Computed values

[r2SCAN+rVV10] Ir(111), with a quarter layer of O in fcc hollows (2×2), after adsorbing 3.9 F per nm², 1.02 nm² cell (remark: from a provisional projection): arithmetic mean of the F-Ir ICOHP over added F atoms bonded to 1 Ir = -3.84 eV, ⟨ICOBI⟩(F–Ir), added F, CN_Ir = 1 = 0.44